DFT results

[DFT-PBE] YNi5 in F-43m, no spin: volumetric mass density = 7.91 g/cm3, cohesive energy Ec = 4.87 eV atom⁻¹, electronic density of states at the Fermi level N(EF) = 1.55 per eV per atom; vs observed: YNi5 (CaCu5 type, P6/mmm): density = 7.76 g/cm³ (X-ray density from lattice constants)
[r²SCAN+rVV10] BaGeF4 in C2/m: volumetric mass density = 4.90 g/cm3, energy relative to the most stable decomposition products = 44 meV per atom, cohesive energy Ec = 4.93 eV atom⁻¹
[DFT-r2SCAN] KAsSeS in Cm: volumetric mass density = 3.21 g/cm3, energy relative to the most stable decomposition products = 33 meV per atom, cohesive energy Ec = 3.02 eV atom⁻¹
[DFT-r2SCAN] NbLiB2H in Pmmn: volumetric mass density = 4.25 g/cm3, energy relative to the most stable decomposition products = 200 meV per atom, cohesive energy Ec = 4.99 eV atom⁻¹, electronic density of states at the Fermi level N(EF) = 0.17 per eV per atom
[DFT-r2SCAN] VTiGe in P4/nmm: volumetric mass density = 6.35 g/cm3, cohesive energy Ec = 5.04 eV atom⁻¹, electronic density of states at the Fermi level N(EF) = 0.56 per eV per atom
[DFT-r2SCAN] NaRhO2 in Fd-3m: volumetric mass density = 6.13 g/cm3, energy relative to the most stable decomposition products = -77 meV per atom, cohesive energy Ec = 4.40 eV atom⁻¹
[DFT-PBE] IrZrAs in Pnma, nonmagnetic calculation: volumetric mass density = 11.77 g/cm3, cohesive energy Ec = 6.39 eV atom⁻¹, electronic density of states at the Fermi level N(EF) = 0.16 per eV per atom
[r²SCAN+rVV10] MnBePN3 in Cc: volumetric mass density = 4.10 g/cm3, cohesive energy Ec = 5.15 eV atom⁻¹